Cu Σ13(510) GB with the atom at its large-volume site removed and the atom at its small-volume site replaced by S by PET-MAD (a learned potential) → segregation energy normalised per defect -0.361 eV, excess volume ΔV/A 1.06 Å
S-doped Ru (112̄3) grain boundary (dopant at interstitial position 2, large-volume Ru site vacant) by r2SCAN meta-GGA → segregation energy normalised per defect -2.78 eV, grain boundary energy 0.274 J m-2, excess volume ΔV/A 0.650 Å, specific grain boundary resistance 0.902 fΩ m²
Σ7(123) grain boundary in Cu with C at interstitial sites 1 and 2 by PET-MAD (a learned potential) → segregation energy normalised per defect -0.608 eV, grain boundary energy 0.109 J m-2, excess volume ΔV/A 0.487 Å